First-principles data

Formula & Space group & System & Functional & Energy relative to the unstrained cell [meV/atom] & Mean in-plane stress, positive in tension [GPa] \\
\hline
C12H16Cl2AuN4O2 & P-1, #2 & +1.6% (001) biaxial strain & r2SCAN+D3(BJ) & 0.304 & 0.284 \\
CrAu$_3$ & Pm$\bar{3}$m, cubic & +2% biaxial strain in (001), no Poisson relaxation & PET-OMat-S (machine-learned potential) & 10.48 & 4.533 \\